Calculated properties

formula	space group	theory	result	experiment
InAl3Sb3As	#26	DFT (r2SCAN)	crystal density 4.56 g/cc; E_hull (compound itself excluded from the hull) 46 meV/atom; crystal binding energy relative to isolated atoms 3.27 eV per atom	-
Mo4PdAu	#51	DFT (r2SCAN)	crystal density 12.05 g/cc; E_hull (compound itself excluded from the hull) 74 meV/atom; crystal binding energy relative to isolated atoms 4.97 eV per atom; N(EF) 0.58 per eV per atom	-
Ti4GaPb2C2	#194	DFT (r2SCAN)	crystal density 7.54 g/cc; crystal binding energy relative to isolated atoms 5.31 eV per atom; N(EF) 0.486 per eV per atom	-
ScGaB	#187	DFT (r2SCAN)	crystal density 4.61 g/cc; crystal binding energy relative to isolated atoms 4.91 eV per atom; N(EF) 0.613 per eV per atom	-
LaHfN2	#166	DFT (r2SCAN)	crystal density 9.91 g/cc; E_hull (compound itself excluded from the hull) 86 meV/atom; crystal binding energy relative to isolated atoms 6.66 eV per atom; N(EF) 0.31 per eV per atom	-
CuAsSe2	#29	r2SCAN+rVV10	crystal density 5.00 g/cc; crystal binding energy relative to isolated atoms 3.25 eV per atom	-
HgGaS2Cl	#82	r2SCAN+rVV10	crystal density 4.99 g/cc; E_hull (compound itself excluded from the hull) 43 meV/atom; crystal binding energy relative to isolated atoms 2.94 eV per atom	-
ZrTaO3F3	Pnma	r2SCAN+rVV10	crystal density 4.90 g/cc; E_hull (compound itself excluded from the hull) 51 meV/atom; crystal binding energy relative to isolated atoms 6.78 eV per atom	-
Mg6VMn3Fe5H30	#1	DFT (r2SCAN)	crystal density 3.50 g/cc; E_hull (compound itself excluded from the hull) 23 meV/atom; crystal binding energy relative to isolated atoms 2.84 eV per atom	-
FeIrSi	#62	DFT (r2SCAN)	crystal density 11.20 g/cc; E_hull (compound itself excluded from the hull) 72 meV/atom; crystal binding energy relative to isolated atoms 5.92 eV per atom; N(EF) 0.15 per eV per atom	-
Pb2Ti4O9F2	#12	DFT (r2SCAN)	crystal density 6.18 g/cc; E_hull (compound itself excluded from the hull) -4 meV/atom; crystal binding energy relative to isolated atoms 6.01 eV per atom	-
CuZn14Ga4Al5V8N32	#1	DFT (r2SCAN)	crystal density 5.18 g/cc; E_hull (compound itself excluded from the hull) 23 meV/atom; crystal binding energy relative to isolated atoms 4.57 eV per atom	-
Ta4GaC2	#63	DFT (r2SCAN)	crystal density 14.16 g/cc; E_hull (compound itself excluded from the hull) 63 meV/atom; crystal binding energy relative to isolated atoms 7.69 eV per atom; N(EF) 0.37 per eV per atom	-
BaSn3	P63/mmc	DFT (r2SCAN)	crystal density 6.30 g/cc; E_hull (compound itself excluded from the hull) 30 meV/atom; N(EF) 0.40 per eV per atom	-
Ca6HgSn2Te9	#162	DFT (r2SCAN)	crystal density 5.21 g/cc; E_hull (compound itself excluded from the hull) 71 meV/atom; crystal binding energy relative to isolated atoms 3.51 eV per atom	-
Y2AlCr2F15	#167	DFT (r2SCAN)	crystal density 3.57 g/cc; E_hull (compound itself excluded from the hull) 39 meV/atom; crystal binding energy relative to isolated atoms 5.37 eV per atom	-
CsPa6Te2	I4/mmm	r2SCAN+rVV10	crystal density 11.75 g/cc; E_hull (compound itself excluded from the hull) 118 meV/atom; crystal binding energy relative to isolated atoms 5.64 eV per atom; N(EF) 1.44 per eV per atom	-
NaGaTe2	#140	r2SCAN+rVV10	crystal density 5.10 g/cc; E_hull (compound itself excluded from the hull) -3 meV/atom; crystal binding energy relative to isolated atoms 3.00 eV per atom	-
ErOF	#14	DFT (r2SCAN)	crystal density 8.25 g/cc; E_hull (compound itself excluded from the hull) -25 meV/atom	ErOF (phase not stated): density 8.65 g/cm³
KAlTe2	I4/mcm	DFT (r2SCAN)	crystal density 4.07 g/cc; crystal binding energy relative to isolated atoms 3.21 eV per atom	-
YGeAsTe	#160	r2SCAN+D4	crystal density 5.68 g/cc; E_hull (compound itself excluded from the hull) 181 meV/atom	-
AgNiAlCl6	#146	DFT (r2SCAN)	crystal density 3.31 g/cc; E_hull (compound itself excluded from the hull) 47 meV/atom; crystal binding energy relative to isolated atoms 3.35 eV per atom	-
Ca2NiSi3	#59	DFT-PBEsol	crystal density 3.33 g/cc; E_hull (compound itself excluded from the hull) 13 meV/atom; N(EF) 0.37 per eV per atom	-
Sr2GaTaO6	I4/m	DFT (r2SCAN)	crystal density 7.07 g/cc; crystal binding energy relative to isolated atoms 6.19 eV per atom	-